Calculated properties

Task: estimate the r2SCAN result for niobium at the Σ5 (210)[001] symmetric tilt grain boundary in bcc molybdenum (solute in place of a boundary-plane Mo atom, 1 per 0.89 nm²) (remark: this method missed its lab check).
Answer: solute segregation energy, referenced to a substitutional site in bulk Mo (negative values favour segregation) 0.17 eV

Task: estimate the RPBE result for interfacial Ti in the Mo(110)/Si3N4(0001) coincidence interface (beta polymorph of Si3N4) (areal solute density 1/1.05 nm⁻², commensurate 15:2 surface cells, θ = 19.5°, ε(Si3N4) = 3.6%, 1.5%) (remark: not checked against measurements; an idealized interface, with no sites tried inside the Si3N4).
Answer: E_seg at the most favorable segregation site, relative to a substitutional site in bulk Mo (negative if bound) -0.56 eV

Q: What does RPBE give for Si at the coincidence interface of Mo(110) with N-terminated TiN(111) (one solute atom per 0.98 nm², matched at 14:13 surface cells, rotated by 0.8°, TiN strained by 0.2% and -2.7%) (remark: not checked against measurements; an idealized interface, with no sites tried inside the TiN)?
A: The E_seg at the most favorable segregation site, relative to a substitutional site in bulk Mo (negative if bound) is -0.24 eV.

Task: estimate the r2SCAN result for Mn at the coincidence interface of Mo(110) with Si-terminated 3C-SiC(111) (substituting for Mo 1.0 Å from the interface plane, one solute atom per 0.84 nm², matched at 6:5 surface cells, rotated by 19.5°, SiC strained by 2.3% and 0.2%) (remark: not checked against measurements; an idealized interface, with no sites tried inside the SiC).
Answer: solute segregation energy, referenced to a substitutional site in bulk Mo (negative values favour segregation) -0.25 eV

Task: estimate the r2SCAN result for Cl at the Mo(110)/TaN(0001) coincidence interface with N-terminated WC-type TaN (on the highest-compression Mo site, 1 solute per 1.05 nm², 15:14 surface-cell ratio, 0.4° in-plane rotation, TaN under 1.4% and -0.7% strain) (remark: not checked against measurements; an idealized interface, with no sites tried inside the TaN).
Answer: solute segregation energy, referenced to a substitutional site in bulk Mo (negative values favour segregation) -0.71 eV

Q: What does r2SCAN give for Mg segregant at the O-terminated Mo(110)/SiO2(0001) coincidence interface (SiO2 as α-quartz) (lowest-energy interstitial position, area per solute 1.19 nm², commensurate at 17:6 surface cells, twist angle of 4.7°, in-plane strains of -0.9% and -4.3% in SiO2) (remark: not checked against measurements; an idealized interface, with no sites tried inside the SiO2; the partner has distorted)?
A: The solute segregation energy, referenced to a substitutional site in bulk Mo (negative values favour segregation) is -2.23 eV.